DFT results

## Cd₂TeSe (P4̄m2), under biaxial strain of -1.5% in the (001) plane
PBEsol+D3(BJ) results
calculated E_g: 0.6 eV